Calculated properties

CaZnGe [P63/mmc] by r2SCAN => net moment 0.0 μB/atom
MgTi3N4 [Pm-3m] by r2SCAN => net moment 0.0 μB/atom